Q: What does r²SCAN give for YNbCo2Sb2 (Pmn21)?
A: The hole effective mass along the c axis is 1.8 m_0, the hole effective mass along the a axis is 2.4 m_0 and the hole effective mass along the b axis is 4.0 m_0.

Task: estimate the r2SCAN+rVV10 result for C14H20O2S (P1).
Answer: mean net atomic charge of C from Bader analysis 0.00 e, mean net atomic charge of H from Bader analysis 0.06 e, mean net atomic charge of O from Bader analysis -1.24 e and mean net atomic charge of S from Bader analysis 1.30 e